DFT results

VTeI (P21/m), sheet, 1 layer by DFT-LDA => electron affinity χ 4.62 eV
Rb2FeI4 (P21) by PBEsol+DMFT => largest long-lived d-shell local moment in the paramagnetic state 3.875 μ_B, largest instantaneous d-shell magnetic moment 3.893 μ_B
NaInGe<sub>2</sub>O<sub>6</sub> (C2/c, monoclinic), P incorporated on the O sublattice (2-fold site), 1 in every 24 substituted by DFT (r2SCAN) => total spin moment per cell 1 μ_B, largest local magnetic moment (spin contribution) 0.437 μ_B
LaTi<sub>2</sub>Ga<sub>4</sub> (I4/mmm, tetragonal) by DFT (PBEsol) => average volume per atom 18.1 Å3/atom
TlOCl, isolated sheet by WC => ionization potential (IP) 7.47 eV
LaIrRhO6 (P312) by hybrid DFT (HSE06) (remark: not the ground state; doubtful) => calculated band gap E<sub>g</sub> 0.53 eV
Au8Cu (I4/mmm), (001) surface, 7.9 Å film by hybrid DFT (HSE06) (remark: doubtful: it includes the strain energy of another functional's geometry) => surface formation energy 1.02 J/m2
La3Al4Ge2 (C2/m) by DFT (PBEsol) => lowest optical phonon frequency at Γ (imaginary shown as negative) 72.63 cm^-1